DFT results

r2SCAN meta-GGA gives LuRuB (#189) ((0001) in-plane biaxial strain of +2%) (remark: doubtful) an average DOS within approximately ±0.2 eV of the Fermi level of 0.753 states/eV per atom.

GW (G₀W₀@PBE) predicts that InGaAl2N4 (Pm) has a theoretical Eg^dir of 2.811 eV.

PET-OMAD-S+D3(BJ) (machine-learned potential) predicts that lithium antimonate (#148) ((11-20) in-plane biaxial strain of -4.5%) has an energy relative to the unstrained structure of 24.46 meV/atom and an average in-plane stress (σxx + σyy)/2 (tensile > 0) of -8.595 GPa.

DFT (PBEsol) gives ordered AlAs₀.₅P₀.₅ (#160) an elastic stiffness constant C13 of 42.16 GPa, an elastic stiffness constant C33 of 153.3 GPa and an elastic stiffness constant C44 of 37.41 GPa.

DFT (PBEsol) predicts that BaCuTeF (#129) (remark: doubtful) has an εs of 13.9.

r2SCAN meta-GGA predicts that Ba2YZn4O8 (Cmmm) (remark: doubtful: it includes the strain energy of another functional's geometry) has a formation enthalpy of -2.20 eV atom⁻¹.

DFT (PBEsol) predicts that FeCoNiPt (P4/mmm) (on the lattice of FePdNiPt) has an average DOS within approximately ±0.2 eV of the Fermi level of 0.908 states/eV per atom, a near-EF spin polarization of -62.59 % and a largest local magnetic moment (spin contribution) of 2.948 μB.

PBE+D3(BJ) predicts that 3R-MoSSe has a Voigt–Reuss–Hill shear modulus of 44.86 GPa, an isotropic Young's modulus in the Voigt–Reuss–Hill (VRH) scheme of 107.9 GPa, an elastic stiffness constant C11 of 210.4 GPa, an elastic stiffness constant C12 of 49.27 GPa and an elastic stiffness constant C13 of 17.23 GPa.